DFT results

Task: estimate the r²SCAN+rVV10 result for Rb2BaNpTe4 [P2/m].
Answer: Np-site μ$_{spin}$ magnitude (incl. SOC) 3.13 Bohr magnetons

Task: estimate the r²SCAN+rVV10 result for FrFeSe$_{2}$ [C2/c, No. 15].
Answer: Fe-site μ$_{spin}$ magnitude (incl. SOC) 3.36 Bohr magnetons

Task: estimate the DFT (r2SCAN) result for Li2PuO4 [Pnma].
Answer: Pu-site μ$_{spin}$ magnitude (incl. SOC) 1.75 Bohr magnetons and net spin moment μ$_{S}$ from a spin-orbit calculation 1.90 μB per formula unit

Task: estimate the DFT (r2SCAN) result for HfMnPt$_{2}$ [P4/mmm, No. 123].
Answer: Mn-site μ$_{spin}$ magnitude (incl. SOC) 4.04 Bohr magnetons and net spin moment μ$_{S}$ from a spin-orbit calculation 4.21 μB per formula unit